First-principles data

1. monoclinic Y2ThNi2 (C2/m, No. 12), (10-1) surface, spin-restricted: r²SCAN E_surf 1.02 J/m^2
2. Ag7AuP8N16 (P-4), (210) surface: r²SCAN (remark: may be polar) E_surf 1.59 J/m^2
3. ThSiS4 (I-42d), (100) surface: PBEsol E_surf 0.31 J/m^2
4. C (Fd-3m), (110) surface: r²SCAN E_surf 4.89 J/m^2; vs expt.: C (diamond, Fd-3m): surface energy 5 J/m² (freshly cleaved, rounded value)
5. orthorhombic ZnBeTe2 (Pna21, No. 33), (320) surface: r2SCAN+rVV10 E_surf 0.46 J/m^2
6. hexagonal Ta2Co3Al (P63/mmc, No. 194), (20-23) surface: r²SCAN E_surf 2.74 J/m^2
7. Zn2SnSiAs4 (I-4), (101) surface: r²SCAN (remark: may be polar) E_surf 0.84 J/m^2
8. tetragonal LiPd2ScTe2 (I-42d, No. 122), (100) surface: r2SCAN+rVV10 E_surf 0.92 J/m^2
9. orthorhombic MnFe6Al (Cmmm, No. 65), (201) surface: r²SCAN E_surf 2.48 J/m^2
10. Ac3AsSe3 (R3c), (10-10) surface: r²SCAN E_surf 0.78 J/m^2
11. MgPdTe (F-43m), (331) surface: r²SCAN E_surf 0.76 J/m^2
12. tetragonal Pd2CuAl (I4/mmm, No. 139), (112) surface: r²SCAN E_surf 1.55 J/m^2
13. monoclinic Tl2WO4 (C2, No. 5), (001) surface: r²SCAN (remark: may be polar) E_surf 0.34 J/m^2
14. hexagonal Re7MnB16 (P-6m2, No. 187), (11-20) surface, spin-restricted: r²SCAN E_surf 3.71 J/m^2
15. monoclinic Cd11Zn4InPTe15 (Cm, No. 8), (010) surface: r²SCAN E_surf 0.27 J/m^2
16. cubic Zn3V2O8 (P4332, No. 212), (210) surface: r²SCAN E_surf 0.84 J/m^2
17. MgWO4 (P-43m), (100) surface: r²SCAN E_surf 0.79 J/m^2
18. triclinic ordered NiGe0.125Si0.875 (P-1, No. 2), (-111) surface, spin-restricted: r²SCAN E_surf 1.72 J/m^2
19. Co3NiPd2 (Pm), (20-1) surface: r²SCAN E_surf 1.91 J/m^2
20. tetragonal AgAlSnS4 (I-4, No. 82), (100) surface: r²SCAN E_surf 0.52 J/m^2
21. monoclinic SrSnSe2 (P21/c, No. 14), (011) surface: r2SCAN+rVV10 (remark: perhaps lowered by a distortion) E_surf 0.54 J/m^2
22. Y2In12Sn10PTe23 (Imm2), (103) surface: r2SCAN+rVV10 E_surf 0.38 J/m^2
23. UCoGa5 (P4/mmm), (001) surface, another cut: r²SCAN E_surf 1.56 J/m^2
24. hexagonal CoNi5Ge3 (P63/mcm, No. 193), (0001) surface: r²SCAN E_surf 1.51 J/m^2
25. Nb4WCN4 (Amm2), (017) surface: r²SCAN E_surf 3.15 J/m^2
26. tetragonal Zr5In12Sn3 (I4/m, No. 87), (121) surface: LDA E_surf 1.18 J/m^2
27. tetragonal TiRh2Cu (P42/mmc, No. 131), (001) surface: r²SCAN E_surf 2.40 J/m^2
28. hexagonal HfTi2 (P6/mmm, No. 191), (0001) surface: r²SCAN E_surf 2.17 J/m^2
29. tetragonal Li2HgZn2SnS6 (P-4, No. 81), (103) surface: r²SCAN E_surf 0.46 J/m^2
30. monoclinic Cu2O (C2/m, No. 12), (60-1) surface: r2SCAN+U+rVV10 (remark: may be polar) E_surf 1.13 J/m^2
31. olivine-type CaYGaO4, (121) surface: r²SCAN E_surf 1.16 J/m^2
32. monoclinic VNi5 (P2/m, No. 10), (201) surface: r²SCAN E_surf 2.31 J/m^2